DFT results

PtRhGe in F-43m, no. 216, neutral Pt-on-Rh antisite (Pt_Rh), calculated in a cell of 24 atoms
functional: GGA-PBEsol
density of states within about 0.4 eV of the Fermi level: 0.314 states/eV per atom

Nb6Pd3S16Br2 in Cm, no. 8, near configuration
functional: OFR2
density of states within about 0.4 eV of the Fermi level: 0.224 states/eV per atom